(2×2) phase of fcc-site O on Ir(111) at 1/4 ML coverage, surface Ir atom (bonded to H and 9 Ir; 1.2 Å below the adsorbate-free surface's top heavy atom) beside intact adsorbed SiMe3(NMe2), areal coverage of 0.98 per square nanometer; r²SCAN ΔSCF on r²SCAN+rVV10 geometries (remark: its lab check passed, but had no case like this; at best metastable, as a reacted form is lower); Fermi-referenced Ir 4f7/2 XPS binding energy calibrated to a single measured peak: 60.33 eV; Ir 4f7/2 chemical shift referenced to the substrate's own Ir 4f7/2 line: -0.48 eV; initial-state Ir 4f7/2 chemical shift referenced to the substrate signal: -0.55 eV; final-state (screening) contribution to the Ir 4f7/2 binding energy shift from the substrate line: 0.07 eV